Computed values

Formula; Space group; Theory; Result
Mg2Pd3Au4; C2/m; r²SCAN; "spectral reflectance R(λ) at 450 nm 51 %; spectral reflectance R(λ) at 550 nm 57 %; spectral reflectance R(λ) at 633 nm 61 %; spectral reflectance R(λ) at 650 nm 62 %"
Ca(NH3)2(BH4)2; Pbcn; r2SCAN+rVV10; "bandgap pressure coefficient α_P 41.6 meV/GPa; computed band-gap deformation potential dE_g/d ln V -0.86 eV; computed volume deformation potential of the minimum direct band gap -0.86 eV; bulk modulus B 20.6 GPa"
Y2Au4ZnIn; P4/mmm; r²SCAN; cell volume per atom 20.3 Å³ per atom
C6H10O3N2·H2O; P1; r2SCAN+rVV10; "electron DOS effective mass 2.8 mₑ; N_c at 300 K 1.2e+20 per cm³; energy difference between the first and second conduction bands 0.62 eV; hole mass 3.9 mₑ; m_dh* 9.1 mₑ; valence-band effective DOS at 300 K 6.8e+20 per cm³"
Pr5Ru2O12; C2/m; r²SCAN; bulk elastic modulus 152 GPa
CsTaCl6; C2/c; r2SCAN+rVV10 shifted to the HSE06 gap; "n (λ = 589 nm, E nearly ⊥ ab) 1.99; refractive index at 589 nm for light polarized along b 2.00; refractive index n at 3° from [100] (λ = 589 nm) 2.01"
Sr2InGe; Amm2; r²SCAN; "elastic stiffness constant C44 22.4 GPa; elastic stiffness constant C55 27.2 GPa; elastic stiffness constant C66 35.0 GPa"
CsHSO4; P2_1/m; r²SCAN; bulk elastic modulus 19 GPa